Computed values

compound	system	theory	remark	result
HI* → H* + I* on tetragonal MoSi2(110) (Mo/Si-terminated)	-	harmonic transition-state theory on optB88-vdW//rev-vdW-DF2	the same calculation in rev-vdW-DF2 missed its lab check on barriers	log10 k_fwd (s⁻¹) at 200 °C 11.6; log10 k_fwd (s⁻¹) at 300 °C 11.8; log10 k_fwd (s⁻¹) at 400 °C 11.9; log10 of the reverse reaction rate per site in s⁻¹ at unit coverages and 300 °C 0.9; log10 γ at 300 °C, γ = reaction probability per gas-surface collision 0.0
NHN(a) → NH(a) + N(a) on the Ir(100) facet	-	harmonic transition-state theory on rev-vdW-DF2	this method missed its lab check on barriers	log10 k_fwd (s⁻¹) at 200 °C 8.2; log10 k_fwd (s⁻¹) at 300 °C 9.1; log10 k_fwd (s⁻¹) at 400 °C 9.8; log10 of the reverse reaction rate per site in s⁻¹ at unit coverages and 300 °C 4.4
conversion of adsorbed Ru(acac)2(CO)2 into adsorbed Ru(CH3C(O)CHC(CH2)O)(acac)(CO)2 plus adsorbed H on Ru(10-15) covered beforehand with 10.6 B per nm²	1.69 nm² cell, acac: acetylacetonate	harmonic transition-state theory on rev-vdW-DF2	this method missed its lab check on clean surfaces' barriers; the surface itself rearranges; the search may have missed a lower arrangement of the layer; may be too fast, as any rise to the separated fragments isn't counted	log10 k_fwd (s⁻¹) at 200 °C 9.5; log10 k_fwd (s⁻¹) at 300 °C 10.0; log10 k_fwd (s⁻¹) at 400 °C 10.5
the reaction Si3H8* → SiH3SiH2SiH2* + H* on Co/Si-terminated CoSi(100) precovered with 0.6 iPr-dad per nm²	1.56 nm² cell, iPr-dad: 1,4-diisopropyl-1,4-diazabutadiene	harmonic transition-state theory on RPBE//rev-vdW-DF2	an adsorbate has partly split; an adsorbed state may be short-lived; it may split as it lands	log10 k_fwd (s⁻¹) at 200 °C 13.0; log10 k_fwd (s⁻¹) at 300 °C 13.1; log10 k_fwd (s⁻¹) at 400 °C 13.1
reaction Rh(C2H4)2(Cp)* → Rh(C2H4)(Cp)* + C2H4* on Rh(211) precovered with 1.7 (Cp) per nm²	A = 1.78 nm²	harmonic transition-state theory on rev-vdW-DF2	this method missed its lab check on clean surfaces' barriers; the layer rearranges into a higher form than its reference, and a lower one may exist; an adsorbate's ring lies on the surface, and has nearly left its metal; an adsorbed state may be short-lived; the search may have missed a lower arrangement of the layer; may be too fast, as any rise to the separated fragments isn't counted	log10 k_fwd (s⁻¹) at 200 °C 12.5; log10 k_fwd (s⁻¹) at 300 °C 12.5; log10 k_fwd (s⁻¹) at 400 °C 12.5
Co(CO)3(NO)(ads) → Co(CO)3(ads) + NO(ads) on mixed-terminated (Co/Si) CoSi2(110)	-	harmonic transition-state theory on rev-vdW-DF2	this method missed its lab check on barriers; a bond is so stretched that an adsorbate may be little more than its pieces; a ligand is bound by another atom than usual; the saddle has no imaginary mode on a rigid slab; it probably has a faster way to split	log10 k_fwd (s⁻¹) at 200 °C 12.5; log10 k_fwd (s⁻¹) at 300 °C 12.5; log10 k_fwd (s⁻¹) at 400 °C 12.5
the reaction CH2CHCHC* → CHCHCHC* + H* on Al-terminated Ni2Al3(10-11)	-	harmonic transition-state theory on optB88-vdW//rev-vdW-DF2	the same calculation in rev-vdW-DF2 missed its lab check on barriers	log10 k_fwd (s⁻¹) at 200 °C 4.7; log10 k_fwd (s⁻¹) at 300 °C 6.2; log10 k_fwd (s⁻¹) at 400 °C 7.2; log10 of the reverse reaction rate per site in s⁻¹ at unit coverages and 300 °C 5.3
elementary step cyclo[CH(SiI)CHCHCHCH]* → cyclo[CH(Si)CHCHCHCH]* + I* on Si-terminated HfSi (210), axes b < c < a	-	harmonic transition-state theory on r2SCAN+rVV10//rev-vdW-DF2	the same calculation in rev-vdW-DF2 missed its lab check on barriers	log10 k_fwd (s⁻¹) at 200 °C 9.6; log10 k_fwd (s⁻¹) at 300 °C 10.1; log10 k_fwd (s⁻¹) at 400 °C 10.4; log10 of the reverse reaction rate per site in s⁻¹ at unit coverages and 300 °C 12.3